We ran PBE+D3(BJ) on Al<sub>2</sub>PbGeI<sub>2</sub> [P3m1] and found that its cell length a is 4.029 angstrom, its unit cell dimension c is 11.88 angstrom, its ρ is 5.841 g cm⁻³, its average distance from each atom to its closest neighbor is 2.829 angstrom and its mean layer spacing is 11.88 angstrom.
When the (110) surface of Heusler LiPd<sub>2</sub>Ge (film 4.2 angstroms in thickness) is calculated with PBEsol, the average distance from each atom to its closest neighbor is 2.591 angstrom, the extent of the slab's atomic coordinates along the surface normal is 3.197 angstrom and the shortest interatomic distance d<sub>min</sub> is 2.527 angstrom.
When the (001) surface of alpha-cristobalite silicon dioxide (film 8.8 angstroms in thickness) is calculated with PBE, the surface energy is 1.9 J/m². As measured, SiO2 (amorphous) has a mean surface energy of 0.26 J/m² (siloxane (Si-O-Si) surface).
When a neutral S-on-Mo antisite in WMoS3Se [P3m1] (24-atom cell) is calculated with LDA, the net μ<sub>spin</sub> per cell is 0.001 μB and the max. atomic spin moment m<sub>s</sub> is 0.000 μB.
We ran HSE06 on a sheet of CuGaBr<sub>4</sub> [P2/m] (2-layer stack) and found that its calculated lowest direct band-gap energy E<sub>dir</sub> is 1.712 eV.
When the (10-10) surface of hcp ruthenium metal [P6<sub>3</sub>/mmc] (film 4.7 angstroms in thickness) is calculated with PBE (remark: doubtful: it includes the strain energy of another functional's geometry), the surface energy is 2.8 J/m².
When the (100) surface of TiSnO4 [I-4m2] (7.7 Å film) is calculated with PBE (remark: doubtful: it includes the strain energy of another functional's geometry), the surface energy is 0.6 J/m².
When the (001) surface of PtCo<sub>2</sub>Si<sub>6</sub> [Immm] (film 5.8 angstroms in thickness) is calculated with PBE, the workfunction is 4.8 eV.
When ZnCd4HgS6 [Pm] is calculated with MACE-MPA-0+D3(BJ) (machine-learned potential), the formation energy is -0.6 eV per atom.
When the neutral Sr vacancy in strontium selenide [Fm-3m] (32 atoms/cell) is calculated with PBE0 (remark: doubtful), the net μ<sub>spin</sub> per cell is 2 μB.
When La<sub>2</sub>ThIr<sub>3</sub>Cd<sub>3</sub> [Amm2] is calculated with r2SCAN, the average distance d<sub>avg</sub> from La to the 11 nearest atoms is 3.261 angstrom.
We ran r2SCAN on a (100) film of vanadium dioxide (thickness of about 9 Å, with substitution of the outermost O by S) and found that its mean density of states in a window of roughly ±0.2 eV centred on E<sub>F</sub> is 0.277 states/eV per atom, its electron spin polarization in an energy window around E<sub>F</sub> is 81.81 % and its max. atomic spin moment m<sub>s</sub> is 1.170 μB.
We ran PW91 on Sn<sub>3</sub>Si<sub>2</sub>GeC<sub>6</sub> [Cm] and found that its hole eff. mass (directional harmonic avg.) is 0.363 m_0.
We ran r2SCAN on Pb at the Bi position (site 1 of 3) in platinum dibismuthide [P31m] (5.56% Pb doping) and found that its mean density of states in a window of roughly ±0.4 eV centred on E<sub>F</sub> is 0.391 states/eV per atom.
We ran LAK on Ta at the Zr position (site 1 of 2) in HfZr<sub>2</sub>TiN<sub>4</sub> [R3m] (25% Ta doping) and found that its mean density of states in a window of roughly ±0.4 eV centred on E<sub>F</sub> is 0.360 states/eV per atom.
When a sheet of SnSb<sub>2</sub>Te<sub>4</sub> [R-3m] (1L) is calculated with LDA, the ionization potential is 5.1 eV.
When the (101) surface of tetragonal WSi2 [I4/mmm] (12.0 Å film) is calculated with PBEsol (remark: doubtful: it includes the strain energy of another functional's geometry), the surface energy is 2.5 J/m².
We ran PBE on the (001) surface of IrRu<sub>2</sub>NiGe<sub>2</sub> [P-4m2] (film 6.2 angstroms in thickness) and found that its surface energy is 1.4 J/m².
When Na<sub>2</sub>TaNbO<sub>6</sub> [P4/m] is calculated with mBJ, the calculated electronic band gap is 3.1 eV.
When the neutral Te vacancy in a sheet of gallium(II) telluride (36 atoms/cell) is calculated with WC (remark: doubtful), the ionization potential is 5.2 eV.
When S substituting for N in rock-salt ZrN [Fm-3m] (1 in 16) is calculated with r2SCAN, the cell length a is 4.635 angstrom, the average distance from the dopant site to its 6 nearest neighbors is 2.495 angstrom and the change in cell volume per atom is 3.096 %.
We ran r2SCAN on ScAlO3 [R3c] and found that its formation energy is -3.6 eV per atom.
When a sheet of Ge2AsP [Cm] (2 layers) is calculated with LDA (remark: doubtful), the ionization potential is 5.1 eV.
When the (11-20) surface of NiAgAl<sub>2</sub> [R-3m] (film 7.0 angstroms in thickness) is calculated with r2SCAN+rVV10, the workfunction is 4.5 eV.
When Mo3Co2Si3 [Cmcm] is calculated with PBE, the V/N is 13 Å^3/atom.
When scandium niobate [I4<sub>1</sub>/a] is calculated with r2SCAN, the CBM effective mass is 1.84 m_0.
When the (001) surface of Mg<sub>2</sub>ZnO<sub>3</sub> [Immm] (film 18.1 angstroms in thickness) is calculated with PBE, the ionization potential is 4.4 eV.
We ran LDA on the (010) surface of VW<sub>3</sub> [Cmmm] (film 11.1 angstroms in thickness) and found that its mean density of states in a window of roughly ±0.2 eV centred on E<sub>F</sub> is 0.789 states/eV per atom.
We ran WC on La<sub>3</sub>TiO<sub>6</sub> [P-62m] and found that its mean density of states in a window of roughly ±0.4 eV centred on E<sub>F</sub> is 0.462 states/eV per atom, its electron spin polarization in an energy window around E<sub>F</sub> is 43.37 % and its max. atomic spin moment m<sub>s</sub> is 0.521 μB.
We ran PBEsol on MgCd<sub>2</sub>ZnTe<sub>2</sub>Se<sub>2</sub> [P1] and found that its bulk modulus B<sub>0</sub> is 47 GPa.
We ran r2SCAN+SOC on the (0001) surface of PaPt<sub>3</sub> [P6<sub>3</sub>/mmc] (film 7.5 angstroms in thickness) and found that its mean density of states in a window of roughly ±0.2 eV centred on E<sub>F</sub> is 0.924 states/eV per atom.
We ran PBEsol on Hf at the Sc position in La<sub>3</sub>Sc [Imm2] (20% Hf doping) and found that its mean density of states in a window of roughly ±0.4 eV centred on E<sub>F</sub> is 1.611 states/eV per atom.